Computed values

ordered AlPSe0.5S2.5 in Cm by HLE16 => me* 0.45 m0